Calculated properties

With PET-OMAD-S+D3(BJ) (machine-learned potential), we obtain for monoclinic In$_{3}$GaTeSeS$_{2}$ (Pm, #6) (remark: doubtful: it relaxed to a cell whose proportions differ from the given one's by over 8%) a bulk modulus K of 38 GPa. Calculations on monoclinic InAl$_{5}$P$_{2}$Sb$_{4}$ (Cm, #8) with DFT-PBEsol yield a bulk modulus K of 59 GPa. With DFT-PBEsol, we obtain for tetragonal Sc$_{3}$VRu$_{4}$ (P4/mmm, #123) a bulk modulus K of 180 GPa. With DFT-PBEsol, we obtain for Cr4AuGaC2 (P-6m2) a bulk modulus K of 212 GPa. Calculations on monoclinic La$_{2}$H$_{4}$BrCl (P2/m, #10) with PET-MAD-S 1.6+D3(BJ) (machine-learned potential) yield a bulk modulus K of 32 GPa. Calculations on tetragonal Sc$_{2}$Pd$_{2}$Sn (P4/mbm, #127) with SevenNet-0 (machine-learned potential) yield a bulk modulus K of 104 GPa. Calculations on rhombohedral LaHCl$_{2}$ (R3m, #160) with rVV10 yield a bulk modulus K of 30 GPa. With DFT-PBEsol, we obtain for orthorhombic Au$_{6}$Ag$_{5}$Ge (Immm, #71) a bulk modulus K of 140 GPa. With DFT-r2SCAN, we obtain for Sr4Pd3AuZn4 (Pm) a bulk modulus K of 58 GPa. With PET-OMat-S (machine-learned potential), we obtain for rhombohedral SrHfSb$_{2}$ (R$\bar{3}$m, #166) a bulk modulus K of 52 GPa. Calculations on Fe6AlGaB (P-6) with MACE-MPA-0 (machine-learned potential) yield a bulk modulus K of 162 GPa. With SevenNet-0 (machine-learned potential), we obtain for monoclinic MgHgZnTe$_{3}$ (Cm, #8) a bulk modulus K of 37 GPa. With MACE-MPA-0 (machine-learned potential), we obtain for Sc2TiRu3Si3 (Amm2) a bulk modulus K of 159 GPa. Calculations on rhombohedral Te$_{2}$As$_{2}$S (R$\bar{3}$m, #166) with rVV10 yield a bulk modulus K of 38 GPa. Calculations on trigonal Co$_{3}$SiGe$_{2}$ (P$\bar{3}$m1, #164) with PET-OMat-S (machine-learned potential) yield a bulk modulus K of 160 GPa. With DFT-r2SCAN, we obtain for rutile TiO$_{2}$ a bulk modulus K of 235 GPa. Experiment gives it a bulk modulus of 206 GPa (rutile). Calculations on triclinic NiPtCu$_{12}$ (P$\bar{1}$, #2) with EAM (force field) yield a bulk modulus K of 124 GPa. Calculations on rhombohedral HfZn$_{3}$Ga$_{3}$ (R$\bar{3}$m, #166) with DFT-PBEsol yield a bulk modulus K of 89 GPa. Calculations on monoclinic V$_{2}$OH$_{4}$ (C2/m, #12) with DFT-PBEsol yield a bulk modulus K of 154 GPa. Calculations on orthorhombic Cu$_{4}$GaGe (Imma, #74) with PET-MAD-S 1.6 (machine-learned potential) yield a bulk modulus K of 118 GPa. Calculations on Cd₃SSeTe (Cc) with Stillinger-Weber (force field) yield a bulk modulus K of 51 GPa. With SevenNet-0 (machine-learned potential), we obtain for tetragonal Ti$_{2}$VGe$_{2}$ (P4/mbm, #127) a bulk modulus K of 127 GPa. With MACE-MPA-0 (machine-learned potential), we obtain for orthorhombic Zr$_{5}$Sc$_{3}$Si (Fmm2, #42) a bulk modulus K of 81 GPa. Calculations on monoclinic Pd$_{4}$Au$_{2}$Cu$_{5}$ (C2/m, #12) with PET-OMat-S (machine-learned potential) yield a bulk modulus K of 149 GPa.